Simulation summary

Crystal	Space group	Method	Electronic permittivity by r2SCAN
CdGeN2	Pna21	r²SCAN	6.10
orthorhombic CaLaI5	Cmcm, orthorhombic	r²SCAN	4.18